Computed values

InGeS3 (P-31m)
functional: the study of doping limits (r²SCAN+rVV10, against HSE06's band edges)
n-type doping limit below the CBM: -0.13 eV